Simulation summary

Calculations on a C atom (bonded to H and 2 N) of intact adsorbed imidazole on amorphous SiO$_{2}$ with 4.1 F atoms/nm² (θ = 0.69 nm⁻²) with HSE06 ΔSCF on r²SCAN+rVV10 geometries (remark: not checked against measurements; one small patch, and a learned potential made the glass; the surface is metastable, as it has a lower form) yield a core-level C 1s binding-energy shift (relative to C bonded to H and 2 N in gaseous imidazole) of 1.48 eV.